Calculations on technetium incorporated on the gallium sublattice in InGaZnO4 (IGZO) in P2/m, monoclinic (Ga and Zn ordered in rows, charge +2, spin 1, about Cs symmetry, nucleus: O with 1 Tc at 1.83 Å, 1 Ga at 2.01 Å and 1 Zn at 2.11 Å, 1.83 Å from the atom with the most spin, mean of 2 alike) with HSE06 yield an oxygen-17 hyperfine interaction tensor eigenvalue closest to zero of 4.75 MHz, an intermediate-magnitude principal value of the ¹⁷O hyperfine tensor of 7.01 MHz, a largest-magnitude principal value of the ¹⁷O hyperfine tensor of -24.2 MHz and a core-polarization contribution to the ¹⁷O isotropic hyperfine coupling constant of 5.99 MHz.